Computed values

Formula & Symmetry & System & Method & Remark & Result \\
\hline
BN & #216 & C_B–C_B pair, most stable configuration of each charge state & DD-r2SCAN & the pair may not be bound; not checked against measurements & lowest principal value of the elastic dipole (positive if it expands the crystal) (charge +2, Fermi level at the valence band top) -6.0 eV; middle principal value of the elastic dipole (positive if it expands the crystal) (charge +2, Fermi level at the valence band top) -5.2 eV; highest principal value of the elastic dipole (positive if it expands the crystal) (charge +2, Fermi level at the valence band top) -4.7 eV \\
Si & - & As_Si–Sb_Si pair, total spin moment of 0 μB in the +2 charge state and 1 μB in the +1 charge state & r²SCAN & the pair isn't bound at some charges; such barriers missed their lab check, and real ones can be far lower & Marcus capture barrier (electron capture at charge +2) 0.57 eV; classical capture barrier from the configuration-coordinate curves (hole capture at charge +1) 0.37 eV; Marcus capture barrier (hole capture at charge +1) 1.35 eV \\
a single Na adatom on bare Ge(100), with buckled dimers (p(2×2)) & - & - & transition-state theory on r2SCAN+rVV10 & this method missed its lab check on barriers; it lies within the top layers, so is no ordinary adatom; may depend on the cell and k-mesh & rate per path of hopping in the second easiest direction (25 °C) 1.5e+08 s⁻¹; rate per path of hopping in the second easiest direction (100 °C) 9.4e+08 s⁻¹; rate per path of hopping in the second easiest direction (250 °C) 7.6e+09 s⁻¹; rate per path of hopping in the second easiest direction (400 °C) 2.4e+10 s⁻¹ \\
non-crystalline Ga-Zn oxide of metal composition Ga:Zn = 1:1 & - & O atom (of a hydroxyl; neighbours Zn at 1.99 Å (which has 4 O), Zn at 2.03 Å (4 O), Zn at 2.10 Å (4 O); H at 1.007 Å; 1.01 Å from the defect) at interstitial H (charge -1; as a hydroxyl; nearest metals Zn at 2.4 Å, Zn at 2.4 Å, Zn at 2.5 Å, Zn at 2.6 Å and Ga at 2.7 Å) & r²SCAN & such values missed their lab check; a learned potential made the glass; metals trap two of the electrons; includes a lasting rearrangement of the glass & quadrupole coupling C_Q of ¹⁷O -3.22 MHz; field-gradient asymmetry η 0.25 \\
gas-phase ligand exchange Ti(N(CH3)2)2Cl2 + AlCl3 → Ti(N(CH3)2)Cl3 + Al(N(CH3)2)Cl2 & - & - & ωB97M-V//ωB97X-D3(BJ) & not checked against measurements & reaction enthalpy at 298 K 2.8 kJ/mol; Gibbs energy of reaction at 100 °C and 1 bar 2.0 kJ/mol; Gibbs energy of reaction at 200 °C and 1 bar 1.7 kJ/mol; Gibbs energy of reaction at 300 °C and 1 bar 1.3 kJ/mol; Gibbs energy of reaction at 400 °C and 1 bar 1.0 kJ/mol \\
monoclinic HfO2 & P21/c & Nb on Hf's site next to Si on Hf's site, charge 0, spin 1/2, about C1 symmetry, nucleus: Si with 4 O at 1.64 to 1.72 Å, part of the defect, 3.81 Å from the atom with the most spin & DD-PBE0 on HSE06 geometries & the isotropic part lacks core polarization & isotropic ²⁹Si hyperfine coupling a -0.97 MHz; axial ²⁹Si hyperfine coupling b (A∥ = a + 2b) -0.30 MHz \\
bare Al(111) & - & band of the antisymmetric C-H stretch of CH2 bonded to C and Ru (2 modes per cell) at the reacting site after the step Ru(dmbd)(CO)3 → Ru(dmbd)(CO)2* + CO* (dmbd = 2,3-dimethylbutadiene), 1.1 nm² cell & r2SCAN+rVV10 & the product may have lower forms & mean length of the stretching bonds 1.086 Å; Cartesian force constant between the bond's two atoms (along the bond) 32.0 eV/Å² \\
single Rh adatom on uncoated GaAs(110) & - & - & PBEsol & the same calculation in r2SCAN+rVV10 missed its lab check on barriers; it lies within the top layers, so is no ordinary adatom; the saddle lies beneath the surface & hopping diffusion barrier in the second easiest direction 1.086 eV \\
a 4-atom Sb cluster on Ag(111) & - & lowest form found, unreacted with the surface & RPBE & the same calculation in r2SCAN+rVV10 missed its lab check & binding energy per atom against isolated adatoms (positive if bound) 0.42 eV; energy to detach one atom as an isolated adatom 0.41 eV; binding energy per atom against free atoms (positive if bound) 2.47 eV; energy to split into adsorbed clusters of 2 and 2 atoms 0.75 eV \\
tetragonal SrTiO₃ & #140 & Re_Ti defect, charge +2, spin 1/2, about C1 symmetry, nucleus: O with 1 Re at 1.95 Å, 1 Ti at 2.02 Å and 2 Sr at 2.72 to 2.74 Å, 1.95 Å from the atom with the most spin & HSE06 & some of the distortion may be the host's own & net p spin on the atom (in its PAW sphere) 0.043 electrons \\
titanium-doped Hf₀.₇₅Zr₀.₂₅O₂, antipolar orthorhombic phase (Pbca), dopant concentration 6.25% of cation sites & - & zero stress, one Hf₂₃Zr₇Ti₂O₆₄ special quasirandom structure (SQS) & LDA & not checked against measurements & shortest edge of the pseudocubic cell 4.938 Å; middle edge of the pseudocubic cell 4.993 Å; longest edge of the pseudocubic cell 5.168 Å \\
α-cristobalite SiO₂(101) surface with 4.9 single silanol groups/nm² & - & reaction O-Al(OiPr)2* + H2O → O-Al(OH)(OiPr)* + iPrOH (co-reactant's ligand exchange; following O-H* + Al(OiPr)3 → O-Al(OiPr)2* + iPrOH; the grafted Al is bonded to one O and one OH of the surface), A_cell = 1.63 nm² & HSE06-D3(BJ)//r2SCAN+rVV10 & not checked against measurements & adsorption energy before reaction (negative if bound) -1.00 eV; reaction energy (from the separated reactants to the separated products) 1.11 eV; reaction energy (from the separated reactants to the separated products, at the best site found) 0.16 eV; reaction energy (from the separated reactants to the adsorbed products, before desorption) -0.84 eV; desorption energy of the gaseous product 1.95 eV \\
Ta dissolved interstitially in low-k organosilicate glass (SiCOH) with two CH3 groups for every three Si & - & charge q = +2, EF − E_VBM = Eg/2, mean of the per-cell minimum-energy sites & DD-PBE0 on r2SCAN geometries & not checked against measurements; the glass is a bond-switching model & solution energy (against a free Ta atom) -3.10 eV \\
Ru(0001) (clean) & - & band of the symmetric W-F stretch of F bonded to Ru and W (one mode per cell) at the reacting site after the step WF5* → WF4* + F* (earlier: WF6 dissociates at its bond to F), 1.0 nm² per periodic cell & PBEsol & not checked against measurements; the product may have lower forms & infrared intensity (per cell, field normal to the surface) 1.6 km/mol \\
non-crystalline In-Ga oxide of metal composition In:Ga = 3:1 & - & O atom (bonded to 4 In; 3.57 Å from the defect) at an O vacancy holding one H (charge +1; as H on metal; the missing O was bonded to 3 In and 1 Ga; nearest metals In at 2.0 Å, In at 2.4 Å, Ga at 2.5 Å, In at 2.6 Å and In at 2.8 Å) & r²SCAN & not checked against measurements; a learned potential made the glass; includes a lasting rearrangement of the glass; without the cell's charged background, about 0.2 eV higher per unit of positive charge; with the core hole its sign may differ & initial-state O 1s binding-energy shift (relative to its element's mean in the defect-free film) 0.20 eV; initial-state O 1s binding-energy shift (relative to the same atom without the defect) -0.04 eV \\
MoC & #187 & Re_Mo defect & r²SCAN & - & Bader charge of Re 1.08 e; magnetic moment of Re 0 μB; relaxation volume -1.0 Å³; shortest Re-C distance 2.17 Å; shortest Re-Mo distance 2.82 Å \\